Relaxed structures from a DFT study of Ni at the Σ5 (310)[001] symmetric tilt grain boundary in fcc Al

They can include metastable forms and reference structures, such as a clean host or a free molecule. Learned potentials proposed many of the starting structures, and made any amorphous part.

A slab (Al176Ni), relaxed in r2SCAN with the first 24 atoms held:
177
Lattice="7.9893 6.3161 0 -7.9893 6.3161 0 0 0 40.44" pbc="T T F"
Al -0.998 3.526 19.047
Al 2.997 3.526 19.047
Al -0.998 9.842 19.047
Al 2.997 9.842 19.047
Al -2.995 5.48 19.573
Al 0.999 5.48 19.573
Al 4.994 5.48 19.573
Al 0.999 11.796 19.573
Al -2.995 2.933 20.843
Al 0.999 2.933 20.843
Al -2.995 9.249 20.843
Al 0.999 9.249 20.843
Al -0.998 0.877 21.005
Al -4.992 7.193 21.005
Al -0.998 7.193 21.005
Al 2.997 7.193 21.005
Al -2.995 5.362 22.151
Al 0.999 5.362 22.151
Al 4.994 5.362 22.151
Al 0.999 11.678 22.151
Al -0.998 3.425 22.66
Al 2.997 3.425 22.66
Al -0.998 9.741 22.66
Al 2.997 9.741 22.66
Al -1.051 9.902 6.532
Al 3.069 9.904 6.535
Al -0.591 3.331 6.561
Al 2.607 3.33 6.558
Al -2.749 5.248 6.936
Al 4.768 5.245 6.926
Al 1.009 11.656 6.851
Ni 1.006 1.423 6.995
Al 1.011 5.508 7.079
Al -4.751 7.118 7.472
Al 6.765 7.116 7.472
Al -0.993 7.357 7.595
Al 3.016 7.358 7.593
Al -2.921 2.854 8.289
Al -3.05 9.166 8.285
Al 1.01 9.221 8.311
Al 1.009 3.003 8.672
Al -4.947 4.76 8.989
Al -0.979 4.789 9
Al 2.995 4.79 8.997
Al -1.029 11.076 8.986
Al -6.98 6.69 9.398
Al -2.967 6.653 9.552
Al 1.007 6.7 9.585
Al 4.983 6.653 9.554
Al -0.998 8.539 10.2
Al 3.012 8.54 10.2
Al -1.044 2.215 10.266
Al -4.93 8.532 10.266
Al 1.008 10.449 10.827
Al -2.989 4.117 10.858
Al 5.003 4.116 10.856
Al 1.007 4.17 10.998
Al -4.998 6.023 11.459
Al -0.993 6.026 11.496
Al 3.01 6.027 11.498
Al 7.016 6.024 11.46
Al 1.007 1.588 12.074
Al -2.976 7.905 12.113
Al 1.006 7.929 12.108
Al 4.99 7.903 12.115
Al -0.99 9.821 12.735
Al 3.002 9.821 12.738
Al -1.003 3.497 12.768
Al 3.018 3.5 12.766
Al -2.993 5.412 13.373
Al 1.005 5.44 13.424
Al 5.003 5.413 13.367
Al 1.003 11.733 13.359
Al -0.991 0.991 14.01
Al -4.994 7.307 14.009
Al -0.993 7.317 14.024
Al 2.999 7.317 14.024
Al -2.996 2.893 14.644
Al 1.004 2.888 14.633
Al -2.986 9.206 14.644
Al 1.003 9.214 14.635
Al -4.989 4.797 15.26
Al -1 4.8 15.277
Al 3.009 4.798 15.28
Al -0.992 11.112 15.261
Al -6.984 6.691 15.897
Al -2.994 6.692 15.899
Al 1.005 6.7 15.917
Al 5.003 6.692 15.901
Al -0.991 2.263 16.549
Al -4.993 8.579 16.548
Al -0.993 8.581 16.554
Al 3 8.582 16.552
Al -2.996 4.155 17.128
Al 1.003 4.157 17.124
Al 5.002 4.156 17.128
Al 1.004 10.475 17.122
Al -4.991 6.083 17.805
Al -0.998 6.081 17.804
Al 3.001 6.081 17.805
Al 6.995 6.08 17.803
Al -2.995 7.943 18.45
Al 1 1.626 18.455
Al 1 7.942 18.457
Al 4.995 7.942 18.451
Al 1 1.539 23.234
Al -2.994 7.855 23.232
Al 1.001 7.856 23.232
Al 4.997 7.855 23.233
Al -4.99 5.988 23.892
Al -0.997 5.987 23.891
Al 2.999 5.987 23.891
Al 6.993 5.987 23.892
Al -2.993 4.053 24.574
Al 1.001 4.053 24.573
Al 4.995 4.053 24.575
Al 1.001 10.368 24.574
Al -0.997 2.17 25.16
Al -4.992 8.486 25.16
Al -0.997 8.486 25.159
Al 2.997 8.486 25.159
Al -6.991 6.596 25.793
Al -2.997 6.596 25.792
Al 0.998 6.596 25.791
Al 4.992 6.596 25.793
Al -4.996 4.695 26.427
Al -1.001 4.696 26.426
Al 2.994 4.696 26.426
Al -1.001 11.012 26.428
Al -2.996 2.793 27.065
Al 0.999 2.792 27.064
Al -2.996 9.108 27.065
Al 0.999 9.108 27.064
Al -0.997 0.882 27.69
Al -4.991 7.198 27.689
Al -0.996 7.198 27.689
Al 2.998 7.199 27.689
Al -2.994 5.297 28.331
Al 1.001 5.298 28.33
Al 4.996 5.298 28.331
Al 1.002 11.613 28.331
Al -0.993 3.405 28.954
Al 3.002 3.404 28.954
Al -0.993 9.721 28.954
Al 3.001 9.721 28.954
Al 1.002 1.497 29.576
Al -2.993 7.814 29.577
Al 1.001 7.814 29.577
Al 4.996 7.814 29.578
Al -4.991 5.927 30.223
Al -0.997 5.927 30.222
Al 2.998 5.928 30.222
Al 6.992 5.927 30.223
Al -2.994 4.061 30.881
Al 1.001 4.061 30.881
Al 4.996 4.061 30.881
Al 1.001 10.377 30.882
Al -0.997 2.177 31.444
Al -4.991 8.493 31.443
Al -0.997 8.493 31.444
Al 2.998 8.494 31.445
Al -6.986 6.581 32.089
Al -2.991 6.582 32.09
Al 1.003 6.581 32.089
Al 4.998 6.582 32.09
Al -4.991 4.712 32.848
Al -0.996 4.711 32.847
Al 2.998 4.713 32.847
Al -0.997 11.028 32.849
Al -2.993 2.774 33.404
Al 1.001 2.773 33.403
Al -2.993 9.09 33.403
Al 1.001 9.089 33.404
Al -0.995 0.945 33.886
Al -4.99 7.262 33.886
Al -0.995 7.26 33.887
Al 2.999 7.263 33.888

A slab (Al175Ni), relaxed in r2SCAN with the first 24 atoms held:
176
Lattice="7.9893 6.3161 0 -7.9893 6.3161 0 0 0 40.44" pbc="T T F"
Al -0.998 3.526 19.047
Al 2.997 3.526 19.047
Al -0.998 9.842 19.047
Al 2.997 9.842 19.047
Al -2.995 5.48 19.573
Al 0.999 5.48 19.573
Al 4.994 5.48 19.573
Al 0.999 11.796 19.573
Al -2.995 2.933 20.843
Al 0.999 2.933 20.843
Al -2.995 9.249 20.843
Al 0.999 9.249 20.843
Al -0.998 0.877 21.005
Al -4.992 7.193 21.005
Al -0.998 7.193 21.005
Al 2.997 7.193 21.005
Al -2.995 5.362 22.151
Al 0.999 5.362 22.151
Al 4.994 5.362 22.151
Al 0.999 11.678 22.151
Al -0.998 3.425 22.66
Al 2.997 3.425 22.66
Al -0.998 9.741 22.66
Al 2.997 9.741 22.66
Al -0.992 3.567 6.56
Al 3.003 3.567 6.562
Al -0.992 9.882 6.562
Al 3.003 9.884 6.562
Al -2.988 5.396 7.039
Al 1.006 5.397 7.04
Al 5.001 5.396 7.041
Al 1.007 11.712 7.041
Al -0.99 1.018 7.596
Al -4.985 7.333 7.597
Al -0.991 7.333 7.597
Al 3.004 7.333 7.597
Al -2.987 2.886 8.355
Al 1.007 2.887 8.355
Al -2.988 9.202 8.356
Al 1.006 9.202 8.356
Al -4.989 4.798 9.002
Al -0.994 4.798 9.001
Al 3.001 4.798 9.002
Al -0.994 11.114 9.002
Al -6.984 6.681 9.562
Al -2.989 6.681 9.563
Al 1.005 6.681 9.562
Al 5.001 6.682 9.562
Al -0.993 2.228 10.22
Al -4.987 8.545 10.221
Al -0.993 8.544 10.223
Al 3.002 8.544 10.222
Al -2.99 4.118 10.87
Al 1.004 4.118 10.87
Al 4.999 4.118 10.87
Al 1.004 10.434 10.87
Al -4.986 6.024 11.488
Al -0.991 6.024 11.488
Al 3.004 6.024 11.488
Al 6.998 6.025 11.488
Al 1.004 1.596 12.11
Al -2.991 7.912 12.111
Al 1.004 7.912 12.11
Al 4.999 7.912 12.11
Al -0.993 3.502 12.751
Al 3.002 3.502 12.751
Al -0.993 9.819 12.752
Al 3.001 9.818 12.752
Al -2.992 5.417 13.378
Al 1.002 5.417 13.377
Al 4.998 5.417 13.377
Al 1.002 11.733 13.377
Al -0.998 0.995 14.018
Al -4.993 7.311 14.019
Al -0.998 7.311 14.02
Al 2.997 7.311 14.019
Al -2.994 2.892 14.643
Al 1.001 2.892 14.643
Al -2.994 9.208 14.643
Al 1.001 9.208 14.643
Al -4.989 4.797 15.267
Al -0.994 4.796 15.268
Al 3.001 4.796 15.268
Al -0.994 11.113 15.268
Al -6.987 6.691 15.903
Al -2.992 6.692 15.902
Al 1.004 6.692 15.903
Al 4.998 6.691 15.903
Al -0.996 2.263 16.553
Al -4.99 8.58 16.552
Al -0.995 8.578 16.553
Al 2.999 8.579 16.552
Al -2.993 4.155 17.125
Al 1.003 4.156 17.125
Al 4.997 4.156 17.125
Al 1.003 10.472 17.127
Al -4.991 6.08 17.802
Al -0.996 6.08 17.802
Al 2.998 6.08 17.803
Al 6.992 6.08 17.802
Al 0.998 1.625 18.453
Al -2.996 7.941 18.452
Al 1 7.941 18.453
Al 4.992 7.941 18.453
Al 1.001 1.538 23.237
Al -2.997 7.855 23.231
Al 1.004 7.856 23.23
Al 4.995 7.855 23.237
Al -4.992 5.988 23.89
Al -0.996 5.987 23.883
Al 2.999 5.988 23.89
Al 6.994 5.986 23.896
Al -2.999 4.049 24.573
Al 1.002 4.051 24.573
Al 4.994 4.055 24.578
Al 1.002 10.37 24.579
Al -0.997 8.485 25.147
Al -0.997 2.168 25.162
Al -4.988 8.488 25.161
Al 2.995 8.486 25.161
Al -6.985 6.595 25.8
Al -3 6.588 25.779
Al 1.003 6.59 25.779
Al 4.989 6.595 25.797
Al -5.004 4.691 26.438
Al -1.001 4.69 26.417
Al 3.003 4.692 26.433
Al -1 11.011 26.431
Al -3.001 2.8 27.067
Al 1.005 2.798 27.066
Al -2.983 9.096 27.074
Al 0.987 9.096 27.073
Al -0.995 0.89 27.681
Al -4.986 7.199 27.689
Al -0.997 7.187 27.65
Al 2.994 7.2 27.688
Al -2.986 5.318 28.333
Al 0.991 5.316 28.333
Al 5.006 5.288 28.345
Al 0.993 11.604 28.345
Al -0.994 3.424 28.951
Al 3.013 3.415 28.959
Al -0.995 9.695 28.977
Al 2.992 9.734 28.958
Al 1.002 1.509 29.566
Al -2.951 7.842 29.581
Al 0.958 7.84 29.585
Al 4.996 7.828 29.566
Al -4.985 5.942 30.223
Al 2.99 5.941 30.225
Al -0.995 6.001 30.225
Al 6.991 5.951 30.207
Al -2.978 4.099 30.885
Al 0.981 4.097 30.885
Al -2.911 10.317 30.886
Al 0.919 10.315 30.885
Ni -0.995 8.422 31.212
Al -0.997 2.196 31.44
Al -5.014 8.513 31.431
Al 3.019 8.512 31.429
Al -2.948 6.667 32.046
Al 0.96 6.665 32.047
Al -6.999 6.569 32.066
Al 5.01 6.566 32.069
Al -4.996 4.713 32.819
Al 2.997 4.716 32.815
Al -0.995 10.965 32.828
Al -0.995 4.734 32.863
Al -2.991 2.77 33.402
Al 0.999 2.77 33.401
Al -2.953 9.095 33.357
Al 0.961 9.095 33.362
Al -0.995 7.341 33.745
Al -0.996 0.924 33.866
Al -4.986 7.266 33.857
Al 2.992 7.265 33.852

A slab (Al175), relaxed in r2SCAN with the first 24 atoms held:
175
Lattice="7.9893 6.3161 0 -7.9893 6.3161 0 0 0 40.44" pbc="T T F"
Al -0.998 3.526 19.047
Al 2.997 3.526 19.047
Al -0.998 9.842 19.047
Al 2.997 9.842 19.047
Al -2.995 5.48 19.573
Al 0.999 5.48 19.573
Al 4.994 5.48 19.573
Al 0.999 11.796 19.573
Al -2.995 2.933 20.843
Al 0.999 2.933 20.843
Al -2.995 9.249 20.843
Al 0.999 9.249 20.843
Al -0.998 0.877 21.005
Al -4.993 7.193 21.005
Al -0.998 7.193 21.005
Al 2.997 7.193 21.005
Al -2.995 5.361 22.151
Al 0.999 5.361 22.151
Al 4.994 5.361 22.151
Al 0.999 11.678 22.151
Al -0.998 3.425 22.66
Al 2.997 3.425 22.66
Al -0.998 9.741 22.66
Al 2.997 9.741 22.66
Al -0.992 3.569 6.56
Al 3.003 3.571 6.564
Al -0.991 9.886 6.559
Al 3.003 9.886 6.563
Al -2.987 5.4 7.039
Al 1.005 5.4 7.039
Al 5.003 5.399 7.039
Al 1.006 11.715 7.04
Al -0.991 1.02 7.594
Al -4.986 7.336 7.597
Al -0.991 7.336 7.595
Al 3.003 7.335 7.598
Al -2.987 2.889 8.355
Al 1.006 2.889 8.355
Al -2.988 9.204 8.355
Al 1.006 9.205 8.356
Al -4.988 4.8 9.002
Al -0.994 4.8 9.001
Al 3.001 4.801 9.002
Al -0.994 11.116 9.001
Al -6.985 6.684 9.562
Al -2.989 6.683 9.563
Al 1.005 6.684 9.562
Al 5.001 6.684 9.561
Al -0.993 2.23 10.22
Al -4.988 8.547 10.221
Al -0.993 8.546 10.222
Al 3.002 8.546 10.222
Al -2.99 4.119 10.87
Al 1.003 4.119 10.87
Al 4.999 4.12 10.87
Al 1.004 10.436 10.87
Al -4.986 6.026 11.488
Al -0.991 6.026 11.488
Al 3.004 6.026 11.488
Al 6.998 6.027 11.487
Al 1.003 1.597 12.11
Al -2.991 7.913 12.11
Al 1.004 7.914 12.11
Al 4.999 7.913 12.11
Al -0.993 3.503 12.751
Al 3.001 3.504 12.752
Al -0.993 9.82 12.752
Al 3.001 9.819 12.752
Al -2.993 5.418 13.378
Al 1.002 5.418 13.376
Al 4.997 5.418 13.377
Al 1.002 11.735 13.378
Al -0.998 0.996 14.018
Al -4.994 7.312 14.019
Al -0.998 7.312 14.02
Al 2.997 7.312 14.018
Al -2.994 2.893 14.642
Al 1 2.893 14.643
Al -2.994 9.209 14.643
Al 1.001 9.209 14.643
Al -4.99 4.797 15.268
Al -0.995 4.797 15.268
Al 3.001 4.797 15.268
Al -0.994 11.114 15.269
Al -6.987 6.692 15.904
Al -2.992 6.692 15.902
Al 1.003 6.693 15.902
Al 4.999 6.692 15.903
Al -0.996 2.264 16.553
Al -4.991 8.58 16.552
Al -0.996 8.579 16.553
Al 2.999 8.58 16.552
Al -2.993 4.156 17.125
Al 1.003 4.157 17.125
Al 4.997 4.156 17.125
Al 1.003 10.473 17.126
Al -4.992 6.08 17.802
Al -0.996 6.081 17.802
Al 2.998 6.081 17.803
Al 6.992 6.08 17.803
Al 0.998 1.626 18.454
Al -2.997 7.941 18.452
Al 0.999 7.941 18.452
Al 4.994 7.943 18.454
Al 1.001 1.539 23.232
Al -2.996 7.853 23.232
Al 1 7.854 23.231
Al 4.995 7.857 23.233
Al -4.991 5.99 23.889
Al -0.997 5.987 23.891
Al 2.998 5.989 23.889
Al 6.994 5.984 23.897
Al -2.995 4.05 24.572
Al 0.999 4.051 24.573
Al 4.997 4.054 24.577
Al 0.999 10.367 24.577
Al -0.997 2.17 25.158
Al -4.989 8.487 25.163
Al -0.998 8.483 25.154
Al 2.996 8.486 25.163
Al -6.99 6.593 25.795
Al -2.994 6.595 25.793
Al 0.996 6.595 25.791
Al 4.992 6.595 25.791
Al -4.992 4.695 26.424
Al -1.001 4.701 26.427
Al 2.99 4.696 26.421
Al -1 11 26.44
Al -2.994 2.799 27.061
Al 0.997 2.796 27.061
Al -2.99 9.104 27.063
Al 0.994 9.105 27.061
Al -0.995 0.885 27.679
Al -4.984 7.196 27.694
Al -0.996 7.203 27.703
Al 2.991 7.198 27.692
Al -2.993 5.312 28.334
Al 0.995 5.311 28.336
Al 5.001 5.292 28.321
Al 0.996 11.608 28.318
Al 2.992 3.406 28.939
Al 3.012 9.725 28.936
Al -0.994 3.432 28.956
Al -0.995 9.688 29
Al 0.984 1.498 29.56
Al -2.989 7.841 29.59
Al 0.996 7.84 29.592
Al 5.014 7.818 29.561
Al -5.014 5.917 30.202
Al 3.018 5.92 30.205
Al 6.99 5.902 30.217
Al -0.998 6.011 30.27
Al 5.009 4.023 30.879
Al -2.977 4.074 30.873
Al 0.979 4.074 30.874
Al 0.985 10.336 30.881
Al -0.998 2.169 31.441
Al -5.044 8.502 31.426
Al 3.046 8.502 31.426
Al -6.997 6.557 32.067
Al -3.07 6.62 32.058
Al 1.08 6.62 32.061
Al 5.006 6.556 32.072
Al -4.944 4.738 32.848
Al 2.949 4.74 32.844
Al -0.998 4.801 32.833
Al -0.996 10.89 32.82
Al -2.918 2.78 33.394
Al 0.925 2.778 33.393
Al -0.998 7.585 33.37
Al -3.151 9.133 33.388
Al 1.153 9.132 33.391
Al -0.995 0.843 33.852
Al -5.071 7.284 33.891
Al 3.076 7.286 33.89
